Simulation summary

1. CaRh4P2 (Cmmm): r2SCAN+rVV10 cell volume per atom 15 Å³ per atom
2. MnF (Pnma): DFT (PBE) cell volume per atom 16 Å³ per atom
3. Cs5Co2O6(O2) (Immm): r2SCAN+U cell volume per atom 26 Å³ per atom
4. BC2N (R3m): hybrid DFT (HSE06) cell volume per atom 6 Å³ per atom
5. Cs3Ag2Cl5 (P-4m2): r2SCAN+rVV10 cell volume per atom 31 Å³ per atom
6. La3IO8 (R-3m): DFT (PBE) cell volume per atom 15 Å³ per atom
7. Cs2(AsF6)F (R-3): DFT (r2SCAN) cell volume per atom 20 Å³ per atom
8. Th3Ge2Se2 (I213): DFT (r2SCAN) cell volume per atom 26 Å³ per atom